Simulation summary

With r2SCAN+rVV10, we obtain for the band of the O-H stretch of hydrogen-bonded OH bonded to Hf and Si (one mode per cell) at the reacting site before the step O-HfCl3* + O → O-HfOCl2* + Cl (earlier: HfCl4 binds at O-H and loses Cl as HCl) on OH-terminated α-cristobalite SiO2(101) with 4.9 single Si-OH groups per nm² (1.6 nm² surface cell) (remark: such values missed their lab check in r2SCAN+rVV10; rough for a hydrogen-bonded group) an anharmonic wavenumber estimated from a Morse potential of 3326 cm-1.